Simulation summary

Within HSE06, a-Al2O3/a-InGa3Zn2O8 interface with a nearby oxygen vacancy (site with 2 Ga and 2 Zn neighbors in amorphous InGa3Zn2O8, 5.0 Å away from interface 2) (remark: one site in one model; one charge is only metastable; the glass itself may hold the carrier; not converged with the cell's size; a lower structure may be missing; this method missed its lab check) is found to have an ε(+2/+1) − E_VBM, a-InGa3Zn2O8 of 3.39 eV, a (+2/+1) charge transition level below the CBM of amorphous InGa3Zn2O8 of -0.53 eV, an ε(+2/+1) − E_VBM, a-Al2O3 of 2.98 eV, a (+2/+1) charge transition level below the CBM of amorphous Al2O3 of 2.45 eV, an ε(+2/0) − E_VBM, a-InGa3Zn2O8 of 2.92 eV and a (+2/0) charge transition level below the CBM of amorphous InGa3Zn2O8 of -0.06 eV. Within HISS, an O vacancy next to 2 substitutional N on 2 neighboring O sites, near the interface of amorphous HfO2 on amorphous InGa3Zn2O8 (a-InGa3Zn2O8 side of interface 1, d = 0.7 Å) (remark: one site in one model; the glass itself may hold the carrier; the defect moves or rebonds away from this site; includes a wider rearrangement of the stack; the same calculation in HSE06 missed its lab check) is found to have an ε(+3/+2) − E_VBM, a-InGa3Zn2O8 of 2.84 eV, an ε(+3/0) − E_VBM, a-InGa3Zn2O8 of 2.86 eV and an ε(+2/0) − E_VBM, a-InGa3Zn2O8 of 2.86 eV.